First-principles data

r2SCAN run on Au4GeO4 (P42/n) finished: enthalpy of formation = -0.47 eV per atom
HSE06+D3 run on Mg2In2TeS4 (P-3m1, trigonal) finished: net magnetization = 0.00 Bohr magnetons per atom
r2SCAN run on V3S4 (C2/m, monoclinic) finished: net magnetization = 0.00 Bohr magnetons per atom
r2SCANh, of the electrons alone, at long wavelengths run on La2O2(O2) (C2/m, monoclinic) finished: linear birefringence = 0.058, refractive index = 1.972
Boltzmann equation in r2SCAN+U, with Na's mass set to 87 run on Na3Co3MnO8 (R-3m), temperature: 300, mass of: Na, mass: 87.0 finished: average frequency-normalised phonon broadening at 300 K from Boltzmann transport in r2SCAN+U with a modified mass for one element = 1.10 %, κC/(κP + κC) at T = 300 K (phonon BTE, r2SCAN+U, mass substitution on one element) = 8.00 %, relative contribution of four-phonon processes to the scattering of heat-carrying modes at 300 K, from the r²SCAN+U Boltzmann transport equation with the atomic mass of one element modified = 9.0 %, phonon MFP at 50% κL accumulation at 300 K from the r2SCAN+U BTE with the atomic mass of one element modified = 15.1 nm
HSEsol run on Rb4SnO3 (Pbca, orthorhombic) finished: average volume per atom = 23.8 Å³ per atom
r2SCAN run on Cd4BeSe5 (I-4, tetragonal) finished: bulk modulus B0 = 56 GPa
r2SCAN+rVV10 run on MgRh6GeAs3 (P-6m2, hexagonal) finished: crystal density = 9.48 g cm⁻³, energy relative to competing phases = 0 meV per atom, cohesive energy of the solid = 5.14 eV per atom, D(EF) = 0.44 per eV per atom
r2SCAN+rVV10 run on Ba2Au3Si (Fmmm, orthorhombic) finished: shear modulus = 21 GPa, E = 56 GPa
HSE06 run on TiSiO4 (I41/amd), temperature: 300 finished: lattice thermal cond. κ_latt ∥ c (T = 300 K, HSE06, Boltzmann eq.) = 6.95 W/(m·K)
r2SCAN run on Sc4GeTe3 (C2/m), (001) surface finished: surface energy γ = 0.64 J m-2
r2SCAN run on AgZn2BO4 (I-42m, tetragonal) finished: crystal density = 6.27 g cm⁻³, energy relative to competing phases = 45 meV per atom, cohesive energy of the solid = 4.56 eV per atom